First-principles data

Crystal; Symmetry; Case; Theory; Remark; Volume [Å³/atom]
MnTiF6; Fm-3m; +1% uniaxial strain along [111]; DFT (r2SCAN); -; 15.6
FeGa2Te4; P-42m, tetragonal; -1.2% uniaxial strain along [001]; hybrid DFT (HSE06); not the ground state; 31.0
Sc2InN3; Immm, orthorhombic; -; DFT (r2SCAN); -; 11.9
Cu2GeS3; P31m; -; DFT-PBEsol; -; 18.1